Relaxed structures from a DFT study of Sc on Si's site at the Si core of the basal 30° Shockley partial in SiC (P63mc)

They can include metastable forms and reference structures, such as a clean host or a free molecule. Learned potentials proposed many of the starting structures, and made any amorphous part.

The defect in the perfect supercell (C448ScSi447, charge -1), relaxed in r2SCAN:
896
Lattice="18.6574 -20.1532 -1.5388 18.6574 20.1532 1.5388 0 0 12.3107" pbc="T T T"
Si 18.657 -20.119 -1.537
Si 17.769 -17.625 0
C 17.767 -15.728 0
Si 15.991 -15.113 0
Si 21.325 -15.112 0
C 15.991 -13.223 0
C 21.324 -13.221 0
Si 14.215 -12.595 0
Si 19.546 -12.594 0
Si 24.877 -12.595 0
C 14.215 -10.7 0
C 19.546 -10.698 0
C 24.876 -10.7 0
Si 10.662 -10.078 0
Si 15.992 -10.077 0
Si 21.323 -10.076 0
Si 26.653 -10.078 0
C 10.664 -8.19 0
C 15.993 -8.188 0
C 21.322 -8.187 0
C 26.651 -8.189 0
Si 7.111 -7.561 -0.001
Si 12.44 -7.558 0
Si 17.77 -7.557 0
Si 23.099 -7.558 0
Si 28.429 -7.558 0
C 7.12 -5.668 -0.002
C 12.443 -5.664 0
C 17.77 -5.662 0
C 23.098 -5.663 0
C 28.426 -5.664 0.001
Si 5.342 -5.042 0
Si 10.666 -5.04 0
Si 15.994 -5.039 0
Si 21.322 -5.039 0
Si 26.651 -5.04 0
Si 31.983 -5.039 0
C 5.376 -3.153 -0.02
C 10.67 -3.152 -0.001
C 15.995 -3.151 0
C 21.322 -3.151 0
C 26.649 -3.151 0
C 31.974 -3.151 -0.001
Si 3.593 -2.532 0.005
Si 8.892 -2.521 -0.002
Si 14.218 -2.52 0
Si 19.546 -2.52 0
Si 24.874 -2.52 0
Si 30.203 -2.521 0.001
C 3.56 -0.623 0.003
C 8.89 -0.625 0
C 14.218 -0.626 0
C 19.546 -0.626 0
C 24.874 -0.625 0
C 30.202 -0.625 0
C 35.535 -0.623 -0.004
Si 5.331 -0.002 0.001
Si 10.664 -0.002 0
Si 15.993 -0.002 0
Si 21.322 -0.002 0
Si 26.651 -0.002 0
Si 31.983 -0.003 0
C 18.55 16.931 1.366
Si 18.657 -20.12 1.537
Si 20.433 -17.625 1.538
C 15.103 -15.737 1.539
C 20.435 -15.728 1.54
Si 18.656 -15.112 1.541
C 13.326 -13.226 1.539
C 18.657 -13.221 1.539
C 23.99 -13.222 1.54
Si 16.88 -12.594 1.539
Si 22.211 -12.594 1.539
C 11.55 -10.702 1.539
C 16.88 -10.698 1.539
C 22.211 -10.698 1.539
Si 13.327 -10.077 1.539
Si 18.657 -10.076 1.539
Si 23.988 -10.077 1.539
C 8 -8.193 1.539
C 13.328 -8.189 1.539
C 18.658 -8.187 1.539
C 23.987 -8.188 1.539
C 29.316 -8.19 1.539
Si 9.775 -7.559 1.539
Si 15.105 -7.558 1.539
Si 20.434 -7.557 1.539
Si 25.764 -7.558 1.539
C 9.781 -5.665 1.539
C 15.107 -5.663 1.539
C 20.434 -5.662 1.539
C 25.762 -5.663 1.539
C 31.091 -5.665 1.539
Si 8.003 -5.042 1.539
Si 13.329 -5.04 1.539
Si 18.658 -5.039 1.539
Si 23.987 -5.039 1.539
Si 29.317 -5.04 1.539
C 8.011 -3.153 1.539
C 13.331 -3.151 1.539
C 18.658 -3.151 1.539
C 23.985 -3.151 1.539
C 29.312 -3.151 1.539
Si 6.232 -2.524 1.539
Si 11.554 -2.521 1.539
Si 16.882 -2.52 1.539
Si 22.21 -2.52 1.539
Si 27.538 -2.52 1.539
Si 32.872 -2.521 1.539
C 6.226 -0.625 1.539
C 11.554 -0.625 1.539
C 16.882 -0.626 1.539
C 22.21 -0.626 1.539
C 27.538 -0.625 1.539
C 32.868 -0.625 1.539
C 0.888 -0.414 1.539
Si 2.665 0.033 1.539
Si 7.998 -0.002 1.539
Si 13.328 -0.002 1.539
Si 18.658 -0.002 1.539
Si 23.987 -0.001 1.539
Si 29.317 -0.002 1.539
Si 34.653 -0.008 1.539
C 2.687 1.925 1.539
C 8 1.888 1.539
C 13.329 1.886 1.539
C 18.658 1.886 1.539
C 23.987 1.887 1.539
C 29.317 1.888 1.539
C 34.648 1.889 1.539
Si 4.451 2.534 1.539
Si 9.774 2.518 1.539
Si 15.104 2.518 1.539
Si 20.434 2.518 1.539
Si 25.764 2.518 1.539
Si 31.096 2.518 1.539
C 4.451 4.428 1.539
C 9.775 4.413 1.539
C 15.104 4.411 1.539
C 20.434 4.411 1.539
C 25.764 4.412 1.539
C 31.095 4.414 1.539
Si 7.997 5.037 1.539
Si 13.327 5.036 1.539
Si 18.658 5.036 1.539
Si 23.988 5.036 1.539
Si 29.319 5.036 1.539
C 7.996 6.927 1.539
C 13.326 6.923 1.539
C 18.657 6.922 1.539
C 23.988 6.923 1.539
C 29.318 6.925 1.539
Si 11.549 7.556 1.539
Si 16.881 7.555 1.539
Si 22.211 7.556 1.539
Si 27.542 7.556 1.539
C 11.548 9.45 1.539
C 16.88 9.447 1.539
C 22.212 9.448 1.539
C 27.543 9.45 1.539
Si 13.326 10.074 1.539
Si 18.658 10.075 1.539
Si 23.99 10.071 1.537
C 13.324 11.962 1.539
C 18.656 11.959 1.537
C 23.994 11.954 1.535
Si 15.103 12.594 1.539
Si 20.434 12.599 1.539
C 15.099 14.487 1.538
C 20.434 14.489 1.54
Si 18.638 15.105 1.511
Si 16.864 17.62 1.508
C 18.645 -18.228 1.557
Si 17.763 -17.618 3.085
C 17.764 -15.724 3.084
Si 15.989 -15.111 3.079
Si 21.322 -15.113 3.078
C 15.99 -13.222 3.078
C 21.323 -13.223 3.078
Si 14.214 -12.594 3.078
Si 19.546 -12.593 3.078
Si 24.877 -12.595 3.079
C 14.215 -10.699 3.078
C 19.546 -10.698 3.078
C 24.876 -10.7 3.078
Si 10.662 -10.078 3.078
Si 15.992 -10.077 3.078
Si 21.323 -10.076 3.078
Si 26.653 -10.078 3.078
C 10.664 -8.19 3.078
C 15.993 -8.188 3.078
C 21.322 -8.187 3.078
C 26.651 -8.189 3.078
Si 7.111 -7.561 3.079
Si 12.44 -7.558 3.078
Si 17.769 -7.557 3.078
Si 23.099 -7.558 3.078
Si 28.429 -7.558 3.078
C 7.12 -5.668 3.08
C 12.443 -5.664 3.078
C 17.77 -5.662 3.078
C 23.098 -5.663 3.078
C 28.426 -5.664 3.077
Si 5.342 -5.042 3.077
Si 10.666 -5.04 3.078
Si 15.994 -5.039 3.078
Si 21.322 -5.039 3.078
Si 26.651 -5.04 3.078
Si 31.983 -5.039 3.078
C 5.376 -3.153 3.098
C 10.67 -3.152 3.078
C 15.995 -3.151 3.078
C 21.322 -3.151 3.078
C 26.649 -3.151 3.078
C 31.974 -3.151 3.078
Si 3.593 -2.532 3.073
Si 8.892 -2.521 3.079
Si 14.218 -2.52 3.078
Si 19.546 -2.52 3.078
Si 24.874 -2.52 3.078
Si 30.203 -2.521 3.077
C 3.56 -0.623 3.075
C 8.89 -0.625 3.078
C 14.218 -0.626 3.078
C 19.546 -0.626 3.078
C 24.874 -0.625 3.078
C 30.202 -0.625 3.078
C 35.535 -0.623 3.082
Si 5.331 -0.002 3.077
Si 10.663 -0.002 3.078
Si 15.993 -0.002 3.078
Si 21.322 -0.001 3.078
Si 26.651 -0.002 3.078
Si 31.983 -0.003 3.078
C 5.336 1.892 3.078
C 10.664 1.887 3.078
C 15.993 1.886 3.078
C 21.322 1.886 3.078
C 26.651 1.887 3.078
C 31.982 1.888 3.078
Si 7.11 2.519 3.079
Si 12.439 2.518 3.078
Si 17.77 2.518 3.078
Si 23.099 2.518 3.078
Si 28.43 2.518 3.078
Si 33.762 2.518 3.078
C 7.111 4.415 3.078
C 12.439 4.412 3.078
C 17.769 4.411 3.078
C 23.099 4.412 3.078
C 28.429 4.413 3.078
Si 5.333 5.042 3.079
Si 10.662 5.036 3.078
Si 15.992 5.036 3.078
Si 21.323 5.036 3.078
Si 26.653 5.036 3.078
Si 31.984 5.037 3.078
C 10.661 6.925 3.078
C 15.992 6.923 3.078
C 21.323 6.923 3.078
C 26.654 6.924 3.078
Si 8.884 7.557 3.078
Si 14.215 7.556 3.078
Si 19.546 7.555 3.078
Si 24.877 7.555 3.078
Si 30.207 7.557 3.078
C 14.214 9.449 3.078
C 19.546 9.447 3.078
C 24.878 9.447 3.078
C 8.883 9.452 3.078
Si 10.66 10.075 3.078
Si 15.992 10.074 3.078
Si 21.323 10.075 3.078
Si 26.654 10.074 3.078
C 15.99 11.96 3.078
C 21.326 11.96 3.078
Si 12.437 12.595 3.078
Si 17.768 12.597 3.078
Si 23.111 12.581 3.078
C 17.766 14.486 3.078
C 23.13 14.455 3.078
Si 15.994 15.117 3.078
Si 21.359 15.105 3.078
C 21.538 16.931 3.078
C 15.986 17.003 3.078
Sc 19.551 17.631 3.077
C 18.654 -18.26 4.618
Si 20.432 -17.636 4.615
C 15.1 -15.737 4.617
C 20.433 -15.736 4.616
Si 18.656 -15.111 4.618
C 13.326 -13.226 4.617
C 18.658 -13.221 4.618
C 23.988 -13.226 4.617
Si 16.88 -12.594 4.617
Si 22.211 -12.595 4.617
C 11.55 -10.702 4.617
C 16.881 -10.698 4.617
C 22.211 -10.699 4.617
Si 13.327 -10.077 4.617
Si 18.658 -10.076 4.617
Si 23.988 -10.077 4.617
C 8 -8.192 4.618
C 13.329 -8.189 4.617
C 18.658 -8.187 4.617
C 23.987 -8.188 4.617
C 29.316 -8.19 4.617
Si 9.775 -7.559 4.617
Si 15.105 -7.558 4.617
Si 20.434 -7.557 4.617
Si 25.764 -7.558 4.616
C 9.78 -5.665 4.618
C 15.107 -5.663 4.617
C 20.434 -5.662 4.617
C 25.762 -5.663 4.616
C 31.09 -5.665 4.616
Si 8.003 -5.04 4.618
Si 13.33 -5.04 4.617
Si 18.658 -5.039 4.617
Si 23.987 -5.039 4.616
Si 29.315 -5.04 4.616
C 8.016 -3.151 4.624
C 13.332 -3.151 4.617
C 18.658 -3.151 4.617
C 23.985 -3.151 4.616
C 29.311 -3.151 4.616
Si 6.24 -2.521 4.625
Si 11.555 -2.52 4.617
Si 16.882 -2.52 4.617
Si 22.21 -2.52 4.616
Si 27.537 -2.52 4.616
Si 32.853 -2.522 4.626
C 0.885 -0.623 4.616
C 6.227 -0.624 4.618
C 11.554 -0.625 4.617
C 16.882 -0.626 4.617
C 22.21 -0.625 4.616
C 27.537 -0.625 4.617
C 32.865 -0.624 4.619
Si 2.663 -0.008 4.612
Si 7.999 -0.001 4.617
Si 13.329 -0.002 4.617
Si 18.658 -0.002 4.617
Si 23.986 -0.001 4.616
Si 29.316 -0.002 4.617
Si 34.649 -0.002 4.616
C 2.665 1.889 4.615
C 8 1.889 4.617
C 13.329 1.887 4.617
C 18.658 1.886 4.617
C 23.987 1.887 4.616
C 29.316 1.888 4.617
C 34.645 1.892 4.62
Si 4.441 2.518 4.615
Si 9.775 2.518 4.617
Si 15.105 2.518 4.617
Si 20.434 2.518 4.616
Si 25.764 2.518 4.616
Si 31.095 2.518 4.616
C 4.443 4.416 4.616
C 9.775 4.413 4.617
C 15.104 4.411 4.617
C 20.434 4.411 4.617
C 25.764 4.412 4.617
C 31.094 4.414 4.617
Si 7.997 5.037 4.617
Si 13.327 5.036 4.617
Si 18.658 5.036 4.617
Si 23.988 5.036 4.617
Si 29.318 5.037 4.617
C 7.996 6.927 4.617
C 13.326 6.923 4.616
C 18.657 6.922 4.617
C 23.988 6.923 4.617
C 29.318 6.926 4.617
Si 11.55 7.556 4.617
Si 16.881 7.555 4.617
Si 22.211 7.556 4.617
Si 27.542 7.556 4.617
C 11.548 9.45 4.617
C 16.88 9.447 4.617
C 22.212 9.448 4.617
C 27.543 9.45 4.617
Si 13.326 10.074 4.617
Si 18.658 10.075 4.616
Si 23.99 10.071 4.619
C 13.324 11.962 4.617
C 18.656 11.959 4.618
C 23.994 11.954 4.621
Si 15.103 12.594 4.617
Si 20.434 12.599 4.616
C 15.099 14.487 4.618
C 20.434 14.489 4.615
Si 18.638 15.105 4.644
Si 16.864 17.62 4.647
C 18.55 16.931 4.789
Si 17.768 -17.634 6.155
C 17.767 -15.735 6.155
Si 15.991 -15.115 6.155
Si 21.321 -15.116 6.155
C 15.991 -13.224 6.155
C 21.323 -13.224 6.155
Si 14.215 -12.596 6.155
Si 19.547 -12.593 6.155
Si 24.876 -12.596 6.155
C 14.216 -10.7 6.155
C 19.546 -10.697 6.155
C 24.876 -10.701 6.155
Si 10.662 -10.078 6.156
Si 15.992 -10.077 6.155
Si 21.323 -10.076 6.155
Si 26.652 -10.078 6.155
C 10.664 -8.19 6.156
C 15.993 -8.188 6.155
C 21.323 -8.187 6.155
C 26.651 -8.189 6.155
Si 7.109 -7.558 6.155
Si 12.44 -7.558 6.156
Si 17.77 -7.557 6.155
Si 23.099 -7.557 6.155
Si 28.428 -7.559 6.155
C 7.112 -5.664 6.156
C 12.443 -5.664 6.156
C 17.771 -5.662 6.155
C 23.098 -5.663 6.155
C 28.425 -5.664 6.155
Si 5.331 -5.038 6.154
Si 10.666 -5.04 6.156
Si 15.994 -5.039 6.155
Si 21.323 -5.039 6.155
Si 26.65 -5.04 6.155
Si 31.976 -5.041 6.157
C 5.338 -3.15 6.156
C 10.672 -3.151 6.158
C 15.995 -3.151 6.155
C 21.322 -3.151 6.155
C 26.647 -3.151 6.155
C 31.963 -3.152 6.161
Si 3.554 -2.521 6.152
Si 8.895 -2.52 6.159
Si 14.219 -2.52 6.155
Si 19.546 -2.52 6.155
Si 24.873 -2.52 6.155
Si 30.195 -2.521 6.158
C 3.556 -0.624 6.156
C 8.891 -0.625 6.156
C 14.218 -0.625 6.155
C 19.546 -0.626 6.155
C 24.873 -0.625 6.155
C 30.2 -0.625 6.156
C 35.534 -0.626 6.156
Si -0.001 -0.002 6.153
Si 5.331 -0.003 6.155
Si 10.664 -0.001 6.156
Si 15.994 -0.002 6.155
Si 21.322 -0.002 6.155
Si 26.651 -0.001 6.155
Si 31.98 -0.002 6.156
C 5.332 1.889 6.155
C 10.665 1.887 6.156
C 15.994 1.886 6.155
C 21.322 1.886 6.155
C 26.651 1.887 6.155
C 31.979 1.889 6.156
Si 7.107 2.518 6.155
Si 12.44 2.518 6.156
Si 17.77 2.517 6.155
Si 23.099 2.518 6.155
Si 28.429 2.518 6.155
Si 33.758 2.519 6.156
C 7.109 4.414 6.155
C 12.439 4.412 6.156
C 17.769 4.411 6.155
C 23.099 4.411 6.155
C 28.429 4.413 6.155
Si 5.33 5.037 6.155
Si 10.662 5.036 6.156
Si 15.992 5.035 6.155
Si 21.323 5.036 6.155
Si 26.653 5.036 6.155
Si 31.983 5.037 6.156
C 10.661 6.925 6.155
C 15.992 6.922 6.155
C 21.323 6.923 6.155
C 26.654 6.924 6.156
Si 8.884 7.556 6.156
Si 14.214 7.554 6.155
Si 19.546 7.555 6.155
Si 24.877 7.555 6.156
Si 30.207 7.557 6.156
C 14.212 9.446 6.156
C 19.547 9.447 6.155
C 24.879 9.447 6.157
C 8.883 9.451 6.155
Si 10.66 10.075 6.155
Si 15.989 10.07 6.155
Si 21.323 10.075 6.155
Si 26.654 10.074 6.156
C 15.985 11.952 6.157
C 21.324 11.961 6.155
Si 12.436 12.594 6.155
Si 17.763 12.581 6.164
Si 23.1 12.595 6.154
C 17.752 14.454 6.175
C 23.103 14.488 6.154
Si 15.985 15.11 6.162
Si 21.32 15.118 6.151
C 15.95 17 6.176
C 21.324 17.005 6.153
Si 19.523 17.621 6.176
C 18.654 -18.26 7.693
Si 20.432 -17.635 7.696
C 15.1 -15.737 7.693
C 20.433 -15.736 7.694
Si 18.656 -15.111 7.692
C 13.326 -13.226 7.694
C 18.658 -13.221 7.693
C 23.988 -13.226 7.694
Si 16.88 -12.594 7.694
Si 22.211 -12.595 7.694
C 11.551 -10.702 7.694
C 16.881 -10.698 7.694
C 22.211 -10.699 7.694
Si 13.327 -10.077 7.694
Si 18.658 -10.076 7.694
Si 23.988 -10.077 7.694
C 7.999 -8.19 7.694
C 13.329 -8.189 7.694
C 18.658 -8.187 7.694
C 23.987 -8.188 7.694
C 29.314 -8.191 7.694
Si 9.774 -7.558 7.694
Si 15.105 -7.558 7.694
Si 20.434 -7.557 7.694
Si 25.764 -7.558 7.694
C 9.778 -5.664 7.694
C 15.107 -5.663 7.694
C 20.434 -5.662 7.694
C 25.762 -5.663 7.694
C 31.085 -5.667 7.694
Si 7.999 -5.039 7.694
Si 13.331 -5.04 7.694
Si 18.658 -5.039 7.694
Si 23.987 -5.039 7.694
Si 29.312 -5.04 7.694
C 8.004 -3.15 7.694
C 13.334 -3.151 7.694
C 18.658 -3.151 7.694
C 23.985 -3.151 7.694
C 29.304 -3.152 7.694
Si 6.222 -2.52 7.694
Si 11.558 -2.52 7.694
Si 16.882 -2.52 7.694
Si 22.21 -2.52 7.694
Si 27.534 -2.52 7.694
Si 32.862 -2.522 7.694
C 0.888 -0.623 7.694
C 6.224 -0.624 7.694
C 11.555 -0.625 7.694
C 16.882 -0.626 7.694
C 22.21 -0.625 7.694
C 27.536 -0.625 7.694
C 32.867 -0.625 7.694
Si 2.665 -0.003 7.694
Si 7.998 -0.002 7.694
Si 13.329 -0.002 7.694
Si 18.658 -0.002 7.694
Si 23.987 -0.002 7.694
Si 29.315 -0.001 7.694
Si 34.648 -0.003 7.694
C 2.665 1.889 7.694
C 7.998 1.888 7.694
C 13.329 1.887 7.694
C 18.658 1.886 7.694
C 23.987 1.886 7.694
C 29.315 1.888 7.694
C 34.646 1.889 7.694
Si 4.441 2.518 7.694
Si 9.774 2.518 7.694
Si 15.105 2.518 7.694
Si 20.434 2.518 7.694
Si 25.764 2.518 7.694
Si 31.093 2.519 7.694
C 4.442 4.415 7.694
C 9.774 4.413 7.694
C 15.104 4.411 7.694
C 20.434 4.411 7.694
C 25.764 4.412 7.694
C 31.093 4.415 7.694
Si 7.996 5.036 7.694
Si 13.327 5.036 7.694
Si 18.658 5.035 7.694
Si 23.988 5.036 7.694
Si 29.318 5.037 7.694
C 7.996 6.926 7.694
C 13.326 6.923 7.695
C 18.658 6.921 7.694
C 23.988 6.923 7.694
C 29.318 6.926 7.694
Si 11.549 7.556 7.694
Si 16.88 7.554 7.694
Si 22.211 7.556 7.694
Si 27.542 7.556 7.694
C 11.547 9.449 7.694
C 16.88 9.446 7.694
C 22.212 9.449 7.694
C 27.543 9.45 7.695
Si 13.325 10.073 7.694
Si 18.659 10.07 7.696
Si 23.989 10.075 7.694
C 13.322 11.96 7.695
C 18.658 11.951 7.698
C 23.99 11.962 7.695
Si 15.1 12.591 7.695
Si 20.433 12.595 7.694
C 15.092 14.483 7.697
C 20.432 14.488 7.694
Si 18.65 15.111 7.697
C 18.653 17 7.722
Si 16.873 17.628 7.698
Si 17.763 -17.618 9.226
C 17.764 -15.724 9.227
Si 15.989 -15.111 9.231
Si 21.322 -15.113 9.233
C 15.99 -13.222 9.233
C 21.323 -13.223 9.232
Si 14.214 -12.595 9.233
Si 19.546 -12.593 9.233
Si 24.877 -12.595 9.232
C 14.215 -10.7 9.233
C 19.546 -10.698 9.233
C 24.876 -10.7 9.233
Si 10.662 -10.078 9.233
Si 15.992 -10.077 9.233
Si 21.323 -10.076 9.233
Si 26.653 -10.078 9.233
C 10.664 -8.19 9.232
C 15.993 -8.188 9.233
C 21.322 -8.187 9.233
C 26.651 -8.189 9.233
Si 7.109 -7.558 9.233
Si 12.44 -7.558 9.233
Si 17.77 -7.557 9.233
Si 23.099 -7.557 9.233
Si 28.428 -7.559 9.233
C 7.112 -5.664 9.233
C 12.443 -5.664 9.233
C 17.771 -5.662 9.233
C 23.098 -5.663 9.233
C 28.425 -5.664 9.234
Si 5.331 -5.038 9.234
Si 10.666 -5.04 9.232
Si 15.994 -5.039 9.233
Si 21.323 -5.039 9.233
Si 26.65 -5.04 9.233
Si 31.976 -5.041 9.231
C 5.338 -3.15 9.232
C 10.672 -3.151 9.231
C 15.995 -3.151 9.233
C 21.322 -3.151 9.233
C 26.647 -3.151 9.234
C 31.963 -3.152 9.227
Si 3.554 -2.521 9.236
Si 8.895 -2.52 9.23
Si 14.219 -2.52 9.233
Si 19.546 -2.52 9.233
Si 24.873 -2.52 9.233
Si 30.195 -2.521 9.23
C 3.556 -0.624 9.233
C 8.891 -0.625 9.232
C 14.218 -0.625 9.233
C 19.546 -0.626 9.233
C 24.873 -0.625 9.233
C 30.2 -0.625 9.232
C 35.534 -0.626 9.232
Si -0.001 -0.002 9.235
Si 5.331 -0.003 9.234
Si 10.664 -0.002 9.233
Si 15.994 -0.002 9.233
Si 21.322 -0.002 9.233
Si 26.651 -0.001 9.233
Si 31.98 -0.002 9.232
C 5.332 1.889 9.233
C 10.665 1.887 9.233
C 15.993 1.886 9.233
C 21.322 1.886 9.233
C 26.651 1.887 9.233
C 31.979 1.889 9.232
Si 7.107 2.518 9.233
Si 12.44 2.518 9.233
Si 17.77 2.517 9.233
Si 23.099 2.518 9.233
Si 28.429 2.518 9.233
Si 33.758 2.519 9.232
C 7.109 4.414 9.233
C 12.439 4.412 9.233
C 17.769 4.411 9.233
C 23.099 4.411 9.233
C 28.429 4.413 9.233
Si 5.33 5.037 9.233
Si 10.662 5.036 9.233
Si 15.992 5.035 9.233
Si 21.323 5.035 9.233
Si 26.653 5.036 9.233
Si 31.983 5.037 9.233
C 10.661 6.925 9.233
C 15.992 6.922 9.233
C 21.324 6.922 9.233
C 26.653 6.924 9.233
Si 8.884 7.556 9.233
Si 14.215 7.554 9.233
Si 19.547 7.553 9.233
Si 24.876 7.556 9.233
Si 30.207 7.557 9.233
C 14.213 9.447 9.233
C 19.548 9.443 9.233
C 24.878 9.45 9.233
C 8.883 9.451 9.233
Si 10.66 10.074 9.233
Si 15.992 10.072 9.233
Si 21.323 10.075 9.233
Si 26.654 10.075 9.233
C 15.989 11.957 9.233
C 21.323 11.961 9.233
Si 12.434 12.593 9.233
Si 17.767 12.59 9.233
Si 23.099 12.596 9.233
C 17.762 14.481 9.233
C 23.101 14.489 9.233
Si 15.986 15.109 9.233
Si 21.32 15.115 9.233
C 15.978 16.998 9.233
C 21.325 17.003 9.233
Si 19.542 17.631 9.233
C 18.653 17 10.744
C 18.645 -18.227 10.754
Si 20.433 -17.625 10.773
C 15.103 -15.737 10.772
C 20.435 -15.728 10.771
Si 18.656 -15.112 10.77
C 13.326 -13.226 10.772
C 18.657 -13.221 10.771
C 23.989 -13.222 10.77
Si 16.88 -12.594 10.772
Si 22.211 -12.594 10.771
C 11.55 -10.702 10.772
C 16.88 -10.698 10.772
C 22.211 -10.698 10.772
Si 13.327 -10.077 10.772
Si 18.658 -10.076 10.772
Si 23.988 -10.077 10.772
C 8 -8.192 10.77
C 13.329 -8.189 10.772
C 18.658 -8.187 10.772
C 23.987 -8.188 10.772
C 29.316 -8.19 10.772
Si 9.775 -7.559 10.771
Si 15.105 -7.558 10.772
Si 20.434 -7.557 10.772
Si 25.764 -7.558 10.772
C 9.78 -5.665 10.771
C 15.107 -5.663 10.772
C 20.434 -5.662 10.772
C 25.762 -5.663 10.772
C 31.09 -5.665 10.772
Si 8.003 -5.04 10.77
Si 13.33 -5.04 10.772
Si 18.658 -5.039 10.772
Si 23.987 -5.039 10.772
Si 29.315 -5.04 10.772
C 8.016 -3.151 10.765
C 13.332 -3.151 10.772
C 18.658 -3.151 10.772
C 23.985 -3.151 10.772
C 29.311 -3.151 10.772
Si 6.24 -2.521 10.764
Si 11.555 -2.52 10.771
Si 16.882 -2.52 10.772
Si 22.21 -2.52 10.772
Si 27.537 -2.52 10.772
Si 32.853 -2.522 10.762
C 0.885 -0.623 10.772
C 6.227 -0.624 10.77
C 11.554 -0.625 10.772
C 16.882 -0.626 10.772
C 22.21 -0.626 10.772
C 27.537 -0.625 10.772
C 32.865 -0.624 10.77
Si 2.664 -0.008 10.776
Si 7.999 -0.001 10.771
Si 13.329 -0.002 10.772
Si 18.658 -0.002 10.772
Si 23.987 -0.002 10.772
Si 29.316 -0.002 10.772
Si 34.649 -0.002 10.772
C 2.665 1.889 10.773
C 8 1.889 10.771
C 13.329 1.887 10.772
C 18.658 1.886 10.772
C 23.987 1.886 10.772
C 29.316 1.888 10.772
C 34.645 1.892 10.769
Si 4.441 2.518 10.774
Si 9.775 2.518 10.772
Si 15.105 2.517 10.772
Si 20.434 2.518 10.772
Si 25.764 2.518 10.772
Si 31.095 2.518 10.772
C 4.443 4.416 10.772
C 9.775 4.413 10.772
C 15.104 4.411 10.772
C 20.434 4.411 10.772
C 25.764 4.412 10.772
C 31.094 4.414 10.772
Si 7.997 5.037 10.772
Si 13.327 5.035 10.772
Si 18.658 5.035 10.772
Si 23.988 5.036 10.772
Si 29.318 5.037 10.772
C 7.996 6.926 10.771
C 13.326 6.923 10.772
C 18.658 6.921 10.772
C 23.988 6.923 10.771
C 29.318 6.926 10.772
Si 11.549 7.555 10.772
Si 16.88 7.554 10.772
Si 22.211 7.556 10.772
Si 27.542 7.556 10.772
C 11.547 9.449 10.772
C 16.88 9.445 10.772
C 22.212 9.448 10.772
C 27.543 9.45 10.771
Si 13.325 10.073 10.772
Si 18.659 10.069 10.77
Si 23.989 10.075 10.772
C 13.322 11.96 10.771
C 18.658 11.951 10.768
C 23.99 11.962 10.772
Si 15.1 12.591 10.771
Si 20.433 12.595 10.772
C 15.092 14.483 10.769
C 20.432 14.488 10.772
Si 18.65 15.111 10.769
Si 16.873 17.628 10.768
C 5.336 1.892 12.311
C 10.664 1.887 12.311
C 15.993 1.886 12.311
C 21.322 1.886 12.311
C 26.651 1.887 12.311
C 31.982 1.888 12.311
Si 7.11 2.519 12.31
Si 12.439 2.518 12.311
Si 17.77 2.517 12.311
Si 23.099 2.518 12.311
Si 28.43 2.518 12.311
Si 33.762 2.518 12.311
C 7.111 4.415 12.31
C 12.439 4.412 12.311
C 17.769 4.411 12.311
C 23.099 4.411 12.311
C 28.429 4.413 12.311
Si 5.333 5.042 12.31
Si 10.662 5.036 12.311
Si 15.992 5.035 12.311
Si 21.323 5.036 12.311
Si 26.653 5.036 12.311
Si 31.984 5.037 12.311
C 10.661 6.925 12.311
C 15.992 6.922 12.311
C 21.323 6.923 12.311
C 26.654 6.924 12.311
Si 8.884 7.557 12.311
Si 14.214 7.554 12.311
Si 19.546 7.555 12.311
Si 24.877 7.555 12.31
Si 30.207 7.557 12.311
C 14.212 9.446 12.311
C 19.547 9.447 12.311
C 24.879 9.447 12.309
C 8.883 9.451 12.311
Si 10.66 10.075 12.311
Si 15.989 10.07 12.311
Si 21.323 10.075 12.311
Si 26.654 10.074 12.31
C 15.985 11.952 12.31
C 21.324 11.961 12.311
Si 12.436 12.594 12.311
Si 17.763 12.581 12.302
Si 23.1 12.595 12.312
C 17.752 14.454 12.29
C 23.103 14.488 12.312
Si 15.985 15.11 12.304
Si 21.32 15.118 12.315
C 15.95 16.999 12.29
C 21.324 17.005 12.313
Si 19.523 17.621 12.29
